DFT results

1. ordered W0.25Mo0.75N (C2/m, no. 12), uniaxial ε_[001] = +2%, ε_⊥ = 0: r2SCAN density of states within about 0.2 eV of the Fermi level 0.409 states/eV per atom, energy relative to the unstrained cell 6.725 meV/atom, uniaxial stress, positive in tension 10.91 GPa
2. Sn4AgAu2 (R-3m, no. 166), pressurized to 4.5 GPa: rMS-RPBEl density of states within about 0.2 eV of the Fermi level 0.376 states/eV per atom
3. AgCo3Fe (Cmcm, no. 63): PBEsol density of states within about 0.2 eV of the Fermi level 0.878 states/eV per atom, spin polarisation near the Fermi level -67.21 %, shear modulus (Hill average) 74.59 GPa, Young's modulus (Hill average) 197.9 GPa, largest spin moment on one atom 2.712 μB, Poisson's ratio (Hill average) 0.327
4. Sn3Cr (I4/mmm, no. 139): r2SCAN density of states within about 0.2 eV of the Fermi level 0.462 states/eV per atom, spin polarisation near the Fermi level 12.16 %
5. CoSnAl2 (Cmcm): AM05 density of states within about 0.2 eV of the Fermi level 0.437 states/eV per atom
6. Pt2Pd2Si (Cmmm, no. 65), with the lattice vectors of Ni2Pd2Si: r2SCAN density of states within about 0.2 eV of the Fermi level 0.415 states/eV per atom
7. Zr3Se (Cmcm, no. 63): r2SCAN density of states within about 0.2 eV of the Fermi level 0.542 states/eV per atom
8. Ir3PtCu (R3m), at 2.5 GPa: BLYP density of states within about 0.2 eV of the Fermi level 1.117 states/eV per atom
9. Ga2Ti4GeC (P-3m1, no. 164): r2SCAN density of states within about 0.2 eV of the Fermi level 0.633 states/eV per atom
10. In2SnO (P63/mmc): LDA density of states within about 0.2 eV of the Fermi level 0.349 states/eV per atom
11. Sn2InAg4Sb (I4/mmm, no. 139): vdW-DF2 density of states within about 0.2 eV of the Fermi level 0.598 states/eV per atom
12. SrSiS3 (Pm-3m): WC density of states within about 0.2 eV of the Fermi level 0.397 states/eV per atom
13. Ni7Ta (Fm-3m, no. 225), with the lattice vectors of CrNi7: PBEsol density of states within about 0.2 eV of the Fermi level 1.226 states/eV per atom, spin polarisation near the Fermi level -19.25 %, largest spin moment on one atom 0.259 μB
14. NiPdCo2Ru4 (Amm2, no. 38): PBEsol density of states within about 0.2 eV of the Fermi level 1.320 states/eV per atom, spin polarisation near the Fermi level -1.90 %, largest spin moment on one atom 1.142 μB
15. Ru8Si (I4/mmm, no. 139), uniaxial ε_[110] = +2.4%, ε_⊥ = 0: HSE06 density of states within about 0.2 eV of the Fermi level 0.635 states/eV per atom, energy relative to the unstrained cell 11.55 meV/atom, uniaxial stress, positive in tension 11.37 GPa
16. Ba2NiP2 (I4/mmm): PBEsol+SOC density of states within about 0.2 eV of the Fermi level 0.826 states/eV per atom, largest spin moment on one atom 0.552 μB, largest orbital moment on one atom, in size 0.033 μB